DFT results

| Crystal | Symmetry | System | Method | E_vac − E_VBM [eV] |
|---|---|---|---|---|
| BiSbTe3 | R3m | sheet, 1 layer | DFT-LDA | 5.3 |